Simulation summary

- Cd2AlIn3S8 (R-3m): r2SCAN+rVV10 volume 22.0 Å³ per atom